When V5MnRu4 (P4/mmm) is calculated with r2SCAN+rVV10 (remark: doubtful: it includes the strain energy of another functional's geometry), the formation energy per atom is -0.27 eV atom⁻¹.